Computed values

BaTiV₂O₈ (P3̄m1), hole carriers by HSE06 with spin–orbit coupling → absolute Seebeck coefficient S(T = 600 K) at doping level N = 1e+18 cm⁻³ 696 uV/K, absolute Seebeck coefficient S(T = 600 K) at doping level N = 1e+19 cm⁻³ 498 uV/K, absolute Seebeck coefficient S(T = 600 K) at doping level N = 1e+20 cm⁻³ 301 uV/K, absolute Seebeck coefficient S(T = 600 K) at doping level N = 1e+21 cm⁻³ 121 uV/K
AcOBr (P4/nmm), conduction-band electrons by r²SCAN with spin–orbit coupling → absolute Seebeck coefficient S(T = 600 K) at doping level N = 1e+18 cm⁻³ -500 uV/K, absolute Seebeck coefficient S(T = 600 K) at doping level N = 1e+19 cm⁻³ -304 uV/K, absolute Seebeck coefficient S(T = 600 K) at doping level N = 1e+20 cm⁻³ -128 uV/K
Cd₂SeS (P3m1), conduction-band electrons by HSE06 with spin–orbit coupling → absolute Seebeck coefficient S(T = 600 K) at doping level N = 1e+18 cm⁻³ -339 uV/K, absolute Seebeck coefficient S(T = 600 K) at doping level N = 1e+19 cm⁻³ -158 uV/K, absolute Seebeck coefficient S(T = 600 K) at doping level N = 1e+20 cm⁻³ -48 uV/K
AgAlTeS (I2₁2₁2₁), hole carriers by HSE06 with spin–orbit coupling → absolute Seebeck coefficient S(T = 600 K) at doping level N = 1e+18 cm⁻³ 638 uV/K, absolute Seebeck coefficient S(T = 600 K) at doping level N = 1e+19 cm⁻³ 443 uV/K, absolute Seebeck coefficient S(T = 600 K) at doping level N = 1e+20 cm⁻³ 270 uV/K, absolute Seebeck coefficient S(T = 600 K) at doping level N = 1e+21 cm⁻³ 136 uV/K
Ba₂SeS (R3̄m), conduction-band electrons by HSE06 with spin–orbit coupling → absolute Seebeck coefficient S(T = 600 K) at doping level N = 1e+18 cm⁻³ -587 uV/K, absolute Seebeck coefficient S(T = 600 K) at doping level N = 1e+19 cm⁻³ -390 uV/K, absolute Seebeck coefficient S(T = 600 K) at doping level N = 1e+20 cm⁻³ -200 uV/K, absolute Seebeck coefficient S(T = 600 K) at doping level N = 1e+21 cm⁻³ -63 uV/K
KScH₂As₂O₈ (C2/c), conduction-band electrons by HSE06 with spin–orbit coupling → absolute Seebeck coefficient S(T = 600 K) at doping level N = 1e+18 cm⁻³ -504 uV/K, absolute Seebeck coefficient S(T = 600 K) at doping level N = 1e+19 cm⁻³ -308 uV/K, absolute Seebeck coefficient S(T = 600 K) at doping level N = 1e+20 cm⁻³ -133 uV/K
RuMo2Se4 (P-1), electrons by HSE06 with spin–orbit coupling → absolute Seebeck coefficient S(T = 600 K) at doping level N = 1e+18 cm⁻³ -610 uV/K, absolute Seebeck coefficient S(T = 600 K) at doping level N = 1e+19 cm⁻³ -414 uV/K, absolute Seebeck coefficient S(T = 600 K) at doping level N = 1e+20 cm⁻³ -231 uV/K, absolute Seebeck coefficient S(T = 600 K) at doping level N = 1e+21 cm⁻³ -91 uV/K
SrCa3O4 (Pm-3m), holes by r²SCAN with spin–orbit coupling → absolute Seebeck coefficient S(T = 600 K) at doping level N = 1e+18 cm⁻³ 794 uV/K, absolute Seebeck coefficient S(T = 600 K) at doping level N = 1e+19 cm⁻³ 596 uV/K, absolute Seebeck coefficient S(T = 600 K) at doping level N = 1e+20 cm⁻³ 400 uV/K, absolute Seebeck coefficient S(T = 600 K) at doping level N = 1e+21 cm⁻³ 217 uV/K